Computed values

Calculations on In5GaP4Sb2 [P3m1] with DFT-PBEsol yield a shear modulus (Hill average) of 25.63 GPa, a Young's modulus (Hill average) of 66.81 GPa, an elastic constant C11 of 92.52 GPa, an elastic constant C12 of 39.98 GPa, an elastic constant C13 of 33.42 GPa and an elastic constant C33 of 111.6 GPa. With PET-OMat-S (machine-learned potential), we obtain for Rh₃K₃Te₅Se [Cm] a shear modulus (Hill average) of 20.46 GPa, a Young's modulus (Hill average) of 52.52 GPa, a highest zone-centre vibration of the computed cell of 198.4 cm⁻¹, an energy of mixing from KRhSe2 and KRhTe2 in the R-3m structure of 10.91 meV/atom, a Poisson's ratio (Hill average) of 0.284 and a longitudinal speed of sound in a polycrystal of 3.458 km/s. Calculations on YScCS [P-6m2] with hybrid DFT (HSE06) yield a shear modulus (Hill average) of 84.19 GPa, a Young's modulus (Hill average) of 205.4 GPa, an elastic constant C11 of 233.3 GPa, an elastic constant C12 of 73.03 GPa, an elastic constant C13 of 55.75 GPa and an elastic constant C33 of 264.2 GPa. With DFT-PBEsol, we obtain for KCO₃ [R-3c] a shear modulus (Hill average) of 5.54 GPa, a Young's modulus (Hill average) of 15.00 GPa, an elastic constant C11 of 30.63 GPa, an elastic constant C12 of 13.44 GPa, an elastic constant C13 of 14.22 GPa and an elastic constant C33 of 16.74 GPa. Calculations on Al₂MgGeO₆ [R3] with rigid-ion Morse (force field) yield a shear modulus (Hill average) of 110.1 GPa, a Young's modulus (Hill average) of 284.8 GPa, an elastic constant C11 of 413.6 GPa, an elastic constant C12 of 169.3 GPa, an elastic constant C13 of 120.7 GPa and an elastic constant C33 of 415.7 GPa. Calculations on Lu2SSeH2 [P-3m1] with MACE-MPA-0+D3(BJ) (machine-learned potential) yield a shear modulus (Hill average) of 76.25 GPa, a Young's modulus (Hill average) of 182.1 GPa, an elastic constant C11 of 209.4 GPa, an elastic constant C12 of 57.31 GPa, an elastic constant C13 of 45.56 GPa and an elastic constant C33 of 180.2 GPa. Calculations on BaZnGa [Imm2] with PET-OMat-S (machine-learned potential) yield a shear modulus (Hill average) of 9.78 GPa, a Young's modulus (Hill average) of 25.75 GPa, a Poisson's ratio (Hill average) of 0.317, a longitudinal speed of sound in a polycrystal of 2.555 km/s, a transverse speed of sound in a polycrystal of 1.324 km/s and an elastic Debye temperature of 147.0 K. With SevenNet-0 (machine-learned potential), we obtain for TlLi₂AsO₄ [I-42m] a shear modulus (Hill average) of 10.19 GPa, a Young's modulus (Hill average) of 28.37 GPa, an elastic constant C11 of 65.70 GPa, an elastic constant C12 of 49.65 GPa, an elastic constant C13 of 28.86 GPa and an elastic constant C33 of 56.42 GPa. Calculations on InLa₂Ge [Amm2] with SevenNet-0 (machine-learned potential) yield a shear modulus (Hill average) of 13.94 GPa, a Young's modulus (Hill average) of 38.57 GPa, a Poisson's ratio (Hill average) of 0.383, a longitudinal speed of sound in a polycrystal of 3.384 km/s, a transverse speed of sound in a polycrystal of 1.472 km/s and an elastic Debye temperature of 159.3 K. Calculations on Sn5SeTe4 [C2/m] with PET-OMat-S (machine-learned potential) yield a shear modulus (Hill average) of 19.78 GPa, a Young's modulus (Hill average) of 50.90 GPa, a highest zone-centre vibration of the computed cell of 115.6 cm⁻¹, a Poisson's ratio (Hill average) of 0.287, a longitudinal speed of sound in a polycrystal of 3.274 km/s and a transverse speed of sound in a polycrystal of 1.789 km/s. With PET-OMat-S (machine-learned potential), we obtain for Sn₃Ge₃SeSTe₄ [Cm] a shear modulus (Hill average) of 15.67 GPa, a Young's modulus (Hill average) of 39.82 GPa, a Poisson's ratio (Hill average) of 0.271, a longitudinal speed of sound in a polycrystal of 2.954 km/s, a transverse speed of sound in a polycrystal of 1.657 km/s and an elastic Debye temperature of 178.7 K. Calculations on Be₂Si₂Bi₃Sb [C2] with DFT-PBEsol yield a shear modulus (Hill average) of 34.10 GPa, a Young's modulus (Hill average) of 84.53 GPa, a Poisson's ratio (Hill average) of 0.239, a longitudinal speed of sound in a polycrystal of 3.897 km/s and a transverse speed of sound in a polycrystal of 2.281 km/s. With MACE-MPA-0 (machine-learned potential), we obtain for ZnAu₃ [Pm-3m] a shear modulus (Hill average) of 19.27 GPa, a Young's modulus (Hill average) of 54.93 GPa, an elastic constant C11 of 141.7 GPa, an elastic constant C12 of 112.6 GPa, an elastic constant C44 of 23.26 GPa and a Poisson's ratio (Hill average) of 0.425. Calculations on Al₃InP₂Sb₂ [Cmm2] with PET-OMAD-S (machine-learned potential) yield a shear modulus (Hill average) of 28.84 GPa, a Young's modulus (Hill average) of 74.72 GPa, a Poisson's ratio (Hill average) of 0.296, a Vickers hardness (empirical estimate) of 4.354 GPa, a longitudinal speed of sound in a polycrystal of 4.948 km/s and a transverse speed of sound in a polycrystal of 2.665 km/s. Calculations on NiPdBr₆ [R-3] with DFT-PBEsol (remark: not the ground state; doubtful) yield a shear modulus (Hill average) of 13.48 GPa, a Young's modulus (Hill average) of 34.42 GPa, an elastic constant C11 of 37.73 GPa, an elastic constant C12 of 6.73 GPa, an elastic constant C13 of 31.45 GPa and an elastic constant C33 of 71.31 GPa. With MACE-MPA-0 (machine-learned potential), we obtain for HfCu₂Ba₂SeS₄ [C2/m] a shear modulus (Hill average) of 25.32 GPa, a Young's modulus (Hill average) of 65.27 GPa, a highest zone-centre vibration of the computed cell of 302.5 cm⁻¹, an energy of mixing from Ba2Cu2HfS5 and Ba2Cu2HfSe5 in the C2/m structure of 5.889 meV/atom, a Poisson's ratio (Hill average) of 0.289 and a longitudinal speed of sound in a polycrystal of 3.936 km/s.